First-principles data

Within r²SCAN, MnInTiSe3 (space group P21/m) (remark: With all its spins parallel, the crystal lies 27 meV per spin above this order in r2SCAN, which is far less than in the model. So its spins don't follow the model, and none of these values can be relied on) is found to have a Neel temperature of 207 K, a T_MF of 595 K, a θ_CW of -379 K, a magnon bandwidth of 346 meV and a maximum magnon velocity of 29 km/s.
Within r²SCAN shifted to the HSE06 gap, Nb4Pt5Sn5 (space group I-4) is found to have an ordinary refractive index at 589 nm of 6.15 and a RI at 589 nm (along c) of 6.07.
Within r²SCAN, CaMg6Zn2 (space group P4/mmm) is found to have a C_abs/V of a small sphere in water (400–700 nm) of 8.5 μm²/μm³ and a C_abs/V of a small sphere in water (700–1350 nm) of 2.4 μm²/μm³.
Within r²SCAN, YMgCuP2 (space group P3m1) is found to have a bulk modulus B of 76 GPa.
Within r²SCAN, Ca2Zn4Ga3Si (space group P-4m2) is found to have a Ca 3d partial density of states at the Fermi level per eV per Ca atom of 0.29, a Zn 3d partial density of states at the Fermi level per eV per Zn atom of 0.016, a Ga 4s partial density of states at the Fermi level per eV per Ga atom of 0.054, a Ga 4p partial density of states at the Fermi level per eV per Ga atom of 0.54 and a Si 3p partial density of states at the Fermi level per eV per Si atom of 0.33.
LiDySn (space group P63mc) was studied in r²SCAN, where its electronic density of states N(E_F) with SO coupling equals 0.18 per eV per atom.
IrPdZnAl (space group P4mm) was studied in r²SCAN, where its C_abs/V of a small sphere in water (400–700 nm) equals 20 μm²/μm³ and its C_abs/V of a small sphere in water (700–1350 nm) equals 6.8 μm²/μm³.
Na2LiPaSe4 (space group P2/m) was studied in r²SCAN+rVV10, where its nearest-neighbour Pa–Se distance equals 2.68 Å, its nearest-neighbour Li–Se distance equals 2.74 Å and its nearest-neighbour Na–Se distance equals 2.93 Å.
Within r²SCAN+U+rVV10 shifted to the HSE06 gap, Fr2VCl6 (space group I4/mmm) is found to have an ordinary refractive index at 589 nm of 1.97 and a RI at 589 nm (along c) of 1.93.
Na3YbBr6 (space group C2) was studied in r²SCAN+rVV10, where its conduction-band effective mass at 4° from the normal to the (001) plane equals 39 m_e.
Within HSE06, GdMoO4 (space group I41/amd) is found to have a computed VBM–CBM gap of 1.4 eV.
Within r²SCAN, MoZn3 (space group Cmmm) is found to have an unscreened Drude ħω_p of 3.28 eV, an unscreened plasma energy (minimum over polarisation directions) of 2.90 eV, a lowest plasmon energy ħω_pl of 14.50 eV, an opaque-surface solar absorptance α_sol of 45 %, a light transmittance τ_v of a 10 nm layer of 21 % and a hyperbolic bandwidth of 0.00 eV.
Sc2ZrGa9 (space group P4/mmm) was studied in r²SCAN, where its number of 4p electrons per gallium atom in filled states equals 2.0 and its centre of gravity of the occupied Ga 4p states with respect to the Fermi energy equals -3.98 eV.
Within r²SCAN+rVV10 shifted to the HSE06 gap, Rb2PbUS4 (space group P2/m) is found to have an index of refraction at 589 nm almost perpendicular to the ab-plane of 2.18, an index of refraction at 589 nm along a principal axis tilted 5° from a of 2.40 and a refractive index for 589 nm light polarised parallel to the b-axis of 2.43.
Within r²SCAN, WNi12In3 (space group P4/mmm) is found to have a W 5d partial density of states at the Fermi level per eV per W atom of 0.24, a Ni 3d partial density of states at the Fermi level per eV per Ni atom of 0.46, an In 5s partial density of states at the Fermi level per eV per In atom of 0.054 and an In 5p partial density of states at the Fermi level per eV per In atom of 0.12.
Within r²SCAN, RaFe2OS2 (space group Pmmn) is found to have a total magnetic moment per atom of 0.0 Bohr magnetons per atom.